Crystal  System  Method  Remark  ⁶⁷Zn C_Q [MHz]  Quadrupolar asymmetry
non-crystalline In–Ga–Zn oxide with [In]:[Ga]:[Zn] = 1:3:2  Zn atom (neighbours O at 1.91, 1.95 and 2.10 Å; H at 1.61 Å; nearest metal Ga at 2.99 Å; 1.61 Å from the defect) at interstitial H (charge -1; as H on metal; nearest metals Zn at 1.6 Å, In at 2.1 Å, Ga at 2.4 Å, Ga at 3.1 Å and Ga at 3.2 Å)  HSE06 on r2SCAN geometries  such values missed their lab check; a learned potential made the glass; usually not the lowest form at this charge; includes a lasting rearrangement of the glass  -24.0  0.64